Computed values

FeSb₂F₁₂ in P1̄ was studied in r2SCAN+U+rVV10, where its magnetic moment equals 0.00 μB/atom.
SrFe₂(SeO₃)₄ in P2/m was studied in r2SCAN+U, where its magnetic moment equals 0.00 μB/atom.